DFT results

Calculations on a vacuum-separated Hf0.5Zr0.5O2 (100) slab containing 8 cation planes and constructed from the tetragonal structure (space group P42/nmc) (Miller indices referred to a 3.6 × 3.6 × 5.2 Å cell, alternating Hf and Zr planes, 2×1 supercell, clean surfaces) with r2SCAN+rVV10 (remark: not checked against measurements; it may have no barrier to the lower form; only metastable) yield a CN_eff (cation layer 7 from the higher-E_vac side) of 6.3 and a CN_eff (cation layer 8 from the higher-E_vac side) of 5.5.